First-principles data

| Compound | Symmetry | System | Functional | Remark | Result |
|---|---|---|---|---|---|
| indium aluminum phosphide InAl$_3$P$_4$ | P$\bar{4}$3m | substitutional iridium on the aluminum site, an ordered alloy | HSE06 | - | distance from the Ir atom to its nearest neighbour, P (charge -1) 2.31 Å; displacement of the Ir atom from the lattice site (charge -1) 0.13 Å; distance from the Ir atom to its nearest neighbour, P (charge -2) 2.32 Å; displacement of the Ir atom from the lattice site (charge -2) 0.10 Å |
| H-saturated Si(100)-2×1 (two H per dimer, one on each Si) | - | band of the antisymmetric deformation of CH3 bonded to N (4 modes per cell) at the reacting site after the step Si-H* + Mo(NtBu)2(NMe2)2 → Si-Mo(NtBu)2(NMe2)* + HNMe2, 1.2 nm² cell | r2SCAN+rVV10 | not checked against measurements; the product may have lower forms | infrared intensity (per cell, field normal to the surface) 2.8 km/mol |